* WMoN$_2$ (P3m1), biaxially strained by -3% in the (0001) plane: DFT-PBEsol mean atomic volume 11.1 A^3/atom
* PtPdSi (P3m1): DFT-PBE length of lattice vector a 3.977 Å, unit cell dimension c 6.816 Å, crystal density 11.73 g/cm³, mean nearest-neighbour distance 2.447 Å, minimum first-shell distance around Pt 2.422 Å, maximum distance from Pt to its first-shell neighbors 2.495 Å
* Cd$_2$SnGeO$_6$ (R3): MACE-MPA-0+D3(BJ) (machine-learned potential) elastic constant C$_{44}$ 72.22 GPa
* Cs$_2$TiCl$_3$Br$_3$ (R3m): DFT-HSE06 computed VBM–CBM gap 2.85 eV